First-principles data

When monoclinic Sn₂NiPdAg₄ [#6] is calculated with GGA-PBE (remark: doubtful: it includes the strain energy of another functional's geometry), the formation energy from the elements is -0.04 eV/atom.
When β-lithium aluminide [#227] is calculated with GGA-PBEsol, the average DOS within approximately ±0.2 eV of the Fermi level is 0.183 states/eV per atom, the mean Fermi velocity ⟨v_F⟩ is 5.404 10⁵ m/s, the polarization-averaged intraband plasma energy is 3.041 eV and the ρ × λ (directional average) is 30.82 10⁻¹⁶ Ω m².
We ran GGA-PBE on trigonal BeCd₃Se₂Te₂ [#156] and found that its formation energy from the elements is -0.47 eV/atom.
When tetragonal Al₆Ni₂PtRh₃ [#99] ((001) in-plane biaxial strain of -1.5%) is calculated with r²SCAN+rVV10, the average volume per atom is 12.8 Å^3/atom.
We ran PET-OMat-S (machine-learned potential) on rhombohedral Ti₂SrB₂O₇ [#155] and found that its average volume per atom is 16.2 Å^3/atom.
When trigonal AgSbSe₂ (silver antimony selenide) [#156] is calculated with GW (G0W0@PBE), the theoretical minimum direct band gap is 0.702 eV.
When cubic AgTi [#221] is calculated with MS2, the average DOS within approximately ±0.2 eV of the Fermi level is 0.696 states/eV per atom, the mean Fermi velocity ⟨v_F⟩ is 3.633 10⁵ m/s, the spin polarization near the Fermi level is 0.59 % and the maximum site-projected spin moment is 0.799 Bohr magnetons.
We ran GGA-PBE on In2Ga3AlSb6 [Cm] (+2.4% shear strain between [010] and [100]) and found that its mean nearest-neighbour distance is 2.717 Å, its min. In–1NN distance is 2.808 Å and its longest In bond length in the first coordination shell is 2.846 Å.
We ran PET-OMat-S (machine-learned potential) on orthorhombic Ga₄VNbSc₂Sb₄ [#21] (remark: without LO-TO splitting) and found that its highest-frequency Γ mode without LO–TO splitting is 255 1/cm.
We ran GGA-PBE on an atomically thin sheet of ZnSnSSe (in the unit cell of SnCdSSe) and found that its theoretical bandgap energy is 1.11 eV.
When hexagonal RuMo [#187] (2.5 GPa) is calculated with r²SCAN, the average DOS within approximately ±0.2 eV of the Fermi level is 0.841 states/eV per atom and the mean Fermi velocity ⟨v_F⟩ is 5.338 10⁵ m/s.
We ran MACE-MPA-0 (machine-learned potential) on cubic Hg₂Pt₂O₇ [#227] and found that its average volume per atom is 12.7 Å^3/atom.